First-principles data

| formula | system | theory | remark | segregation energy relative to the equivalent site in bulk RuAl (negative if bound), most stable site [eV] |
|---|---|---|---|---|
| interstitial H at the Σ5 (310)[001] symmetric tilt grain boundary in CsCl-type RuAl | 1.18 solute atoms per nm² | PBEsol | not checked against measurements | -0.49 |